r2SCAN run on GaBaSi (P-6m2), lattice fixed to that of BaCuSi finished: phonon-limited basal-plane resistivity at room temperature = 56.80 μΩ cm, e-ph resistivity at room temperature (I ∥ c) = 258.3 μΩ cm, electron-phonon coupling strength λ = 0.855, average distance an electron travels between collisions at room temperature = 2.952 nm
HSE06 run on AlCd4Ir4B (C2/m) finished: formation energy from the elements = -0.24 eV/atom